Calculated properties

compound  symmetry  case  method  remark  top optical phonon [cm-1]
CuPt-ordered InP0.5As0.5  R3m  biaxially strained by +3% in the (0001) plane, cell otherwise fixed  GFN1-xTB (tight binding)  without LO-TO splitting  301